- bare Mo(110) versus methylated amorphous SiO2 (a model of SiOCH), with 2.8 Si-CH3 and 1.4 OH per nm², initial uptake of MoCl5 after the inhibitor pyridine (100 Pa; a full layer wherever it stays), under 10 Pa of precursor: transition-state theory on rev-vdW-DF2//r²SCAN+rVV10 (no better than guessing on published processes) (remark: this method missed its lab check on sticking probabilities; first steps on ideal surfaces, not a film's selectivity; one patch of a glass that a learned potential made; the limits are for a further step that takes 1 s or no time; the slab may have a lower form; this approach missed its lab check on selectivity; uptake on Mo(110) may be too high) minimum log10 ratio of the uptake rate on Mo(110) to that on SiOCH at 400 °C -2.2, minimum log10 ratio of the uptake rate on Mo(110) to that on SiOCH at 550 °C -4.2, upper limit of log10 of the uptake rate on Mo(110) over that on SiOCH at 400 °C 4.3, upper limit of log10 of the uptake rate on Mo(110) over that on SiOCH at 550 °C 4.4